Calculated properties

polar orthorhombic (Pca21) Hf0.5Zr0.5O2 with Ga on 12.5% of the cation sites and compensating vacancies on 3.12% of the O sites, clamped to the polar phase's (001) plane at +2% biaxial strain, in its own lowest orientation, one quasi-random Hf14Zr14Ga4O62 cell
functional: r2SCAN+rVV10
volume per cation site: 34.00 Å³
mean in-plane stress (positive if tensile): 4.5 GPa

the reactant complex of the gas-phase abstraction Nb(CH3O)5 + OH → Nb(CH3O)4(HCHO) + H2O, doublet
functional: ωB97X-D3(BJ)
entropy at 298 K and 1 bar relative to the separated reactants: -141.6 J/(mol K)
Nb-O distance (additional bond between the two reactants): 1.97 Å
Nb-O Mayer bond order (additional bond between the two reactants): 0.99
total Hirshfeld charge on the first reactant's atoms: 0.26 e
net spin population on the first reactant's atoms: 1.00

zinc and germanium co-doped zinc blende AlN, 8.33 at.% Zn and 8.33 at.% Ge on the cation sublattice, no applied stress, one SQS realization with cell contents Al40Zn4Ge4N48
functional: r2SCAN+rVV10
effective coordination number of N: 3.9
mean bond length of N: 1.894 Å

normal-density amorphous SiO2 generated by bond switching, one HF molecule, min.-energy site, 1 cell, d(center–nearest atom) = 2.7 Å in pristine glass, min. contact d(H···O) = 1.76 Å
functional: PBE0-D3(BJ) on r2SCAN+rVV10 geometries
remark: not checked against measurements; the glass is a bond-switching model
solution energy (from the free gas, negative if bound): -0.42 eV

an SnS-type monolayer of SnSiSSe (Si and Se above, Sn and S below), in a form with no polar shift, on the polar form's lattice
functional: r²SCAN
remark: not checked against measurements; the gap closes away from the polar form, so it's sensitive to the k-mesh
energy relative to the polar form: 769.64 meV per 4-atom cell

Ge (space group Fd-3m), manganese impurity on a germanium site at a pure-edge Lomer dislocation, Burgers vector 1/2⟨110⟩, line along ⟨110⟩, glide plane (001), core structure: 5/7 ring, one defect per 16.1 Å of line
functional: r²SCAN
remark: the crystal between the cell's cores is strongly sheared
distance from Mn to its nearest atom (in the bulk, charge 0): 2.44 Å
Löwdin charge of Mn (in the bulk, charge 0): 0.95 e
Hirshfeld moment of Mn (in the bulk, charge 0): 3.88 μB
relaxation volume (in the bulk, charge 0): 2.4 Å³

zinc-blende GaAs (space group F-43m), Si on As's site next to Si on As's site, in its lowest form at each charge
functional: HSE06
relaxation volume (charge -1, Fermi level at the valence band top): -1.4 Å³
relaxation volume (charge -1, Fermi level at the conduction band bottom): -20.2 Å³
slope of the formation energy with tensile biaxial strain in the (001) plane (charge -1, Fermi level at the valence band top, minimum over orientations): -10 meV/%
slope of the formation energy with tensile biaxial strain in the (001) plane (charge -1, Fermi level at the valence band top, maximum over orientations): 43 meV/%
slope of the formation energy with tensile strain under uniaxial stress along [110] (charge -1, Fermi level at the valence band top, minimum over orientations): -14 meV/%
slope of the formation energy with tensile strain under uniaxial stress along [110] (charge -1, Fermi level at the valence band top, maximum over orientations): 56 meV/%

In-Ga-Zn oxide (amorphous, 2:1:2 metal atomic ratio), O atom (bonded to 1 In and 3 Zn; 2.95 Å from the defect) at interstitial H (charge -1; as H on metal; nearest metals Zn at 1.7 Å, Zn at 1.7 Å, In at 3.2 Å, In at 3.2 Å and Zn at 3.5 Å)
functional: r²SCAN
remark: such values missed their lab check; a learned potential made the glass; usually not the lowest form at this charge
quadrupole coupling C_Q of ¹⁷O: 2.22 MHz
field-gradient asymmetry η: 0.25

Ta (space group P4_2/mnm), interstitial Ni
functional: PBEsol on r2SCAN geometries
remark: not checked against measurements
solution energy (against bulk Ni): 1.38 eV

AlAs (space group F-43m), under uniaxial compression along [100], all other stress components relaxed
functional: r²SCAN
transverse strain (perpendicular to the load and to [010], at 24% compressive strain): 9.5 %
transverse strain (perpendicular to the load and to [010], at 26% compressive strain): 10.3 %
transverse strain (perpendicular to the load and to [010], at 28% compressive strain): 11.2 %
transverse strain (perpendicular to the load and to [010], at 30% compressive strain): 12.1 %

Ta(CH3)Cl2* → Ta(CH3)Cl* + Cl* on the N-terminated ε-TaN(10-11) surface
functional: rev-vdW-DF2
remark: this method missed its lab check
activation barrier from the adsorbed reactant: 0.18 eV

AlAs (F-43m) with Si on 3.12% of the Al sites (6.8×10²⁰ cm⁻³), periodic array of neutral dopants, at the undoped r2SCAN lattice, no spin-orbit coupling
functional: TASK on r2SCAN geometries
remark: not checked against measurements
Fermi level above the conduction band edge: 0.305 eV

RuAl (space group Pm-3m), pair of nitrogen and oxygen interstitials, CsCl-type, 108 sites, 3.69 Å separation, no host atom shared as a neighbour, N surrounded by 2 Al and 4 Ru, O by 2 Al and 2 Ru
functional: r²SCAN
change in the relaxation volume on pairing: 0.2 Å³
largest displacement of a host atom: 0.34 Å
Bader charge of N: -1.69 e
shortest N-Al distance: 1.82 Å
Bader charge of O: -1.42 e
shortest O-Al distance: 1.81 Å

Si(100)-(2×1):H (one H per dimer atom), reaction Si-H* + Ta(OEt)5 → Si-Ta(OEt)4* + EtOH (ligand exchange on a hydrogen-ended surface), in-plane supercell area of 1.18 nm²
functional: RPBE//r2SCAN+rVV10
remark: not checked against measurements
overall barrier (largest rise from any state to a later one, desorption included): 2.22 eV

ZnSe, antisite Se on the Zn sublattice, q = 0
functional: r²SCAN
Bader charge of Zn (mean over 3 atoms 4.7 Å from the defect's centre): 0.79 e

Ni at the Σ5 symmetric tilt grain boundary on the (310) plane with [001] tilt axis in fcc Al, A = 1.01 nm² per solute
functional: RPBE
remark: only its sign in r2SCAN was checked against measurements; may depend on the cell's size
Rice-Wang change in the work of separation per solute atom (negative if embrittling) (solute at its most stable site on either fracture surface): 0.66 eV